Calculated properties

[HSE06 hybrid DFT] C (#227), titanium substitutional (Ti(C)), charge -1, spin 1/2, about D2d symmetry, nucleus: C with 3 C at 1.49 Å and 1 Ti at 1.85 Å, 1.85 Å from the atom with the most spin, mean of 4 alike: principal ¹³C hyperfine value (smallest in size) = -10.5 MHz, principal ¹³C hyperfine value (middle in size) = -12.3 MHz, principal ¹³C hyperfine value (largest in size) = -13.3 MHz, core-polarization part of the isotropic ¹³C hyperfine coupling = 2.73 MHz
[HSE06 hybrid DFT] 4H-SiC (P63mc), F on C's site next to a vacancy of Si, 4H polytype, charge -2, spin 1/2, on the hexagonal site of Si and the quasi-cubic site of C, about C1 symmetry, nucleus: C with 4 Si at 1.88 to 1.92 Å, 2.91 Å from the atom with the most spin: principal ¹³C hyperfine value (smallest in size) = 15.5 MHz, principal ¹³C hyperfine value (middle in size) = 15.8 MHz, principal ¹³C hyperfine value (largest in size) = 26.9 MHz, core-polarization part of the isotropic ¹³C hyperfine coupling = -3.53 MHz
[HSE06 hybrid DFT] diamond cubic Si, silicon vacancy neighboring a carbon substitutional (V(Si)–C(Si)), charge -1, spin 1/2, about Cs symmetry, nucleus: C with 3 Si at 1.86 Å, part of the defect, 4.35 Å from the atom with the most spin: principal ¹³C hyperfine value (smallest in size) = 2.48 MHz, principal ¹³C hyperfine value (middle in size) = 2.48 MHz, principal ¹³C hyperfine value (largest in size) = 8.13 MHz, core-polarization part of the isotropic ¹³C hyperfine coupling = -2.04 MHz
[HSE06 hybrid DFT] monoclinic HfO2, carbon interstitial (C(i)), charge -1, spin 1/2, about C1 symmetry, nucleus: C with 1 O at 1.43 Å and 3 Hf at 2.17 to 2.51 Å, part of the defect and with the most spin (remark: this charge is never the stable one): principal ¹³C hyperfine value (smallest in size) = -11.3 MHz, principal ¹³C hyperfine value (middle in size) = -17.3 MHz, principal ¹³C hyperfine value (largest in size) = 155 MHz, core-polarization part of the isotropic ¹³C hyperfine coupling = -63.8 MHz